| crystal | space group | theory | shear modulus G [GPa] | E-modulus [GPa] |
|---|---|---|---|---|
| cesium lanthanum iridium oxide Cs10LaIr9O30 | R-3m | r²SCAN | 20 | 54 |